First-principles data

Q: What does DFT (PBE) give for Ta$_2$TiVC$_4$ (space group P2/m)?
A: The atomic volume is 10.4 Å³/atom.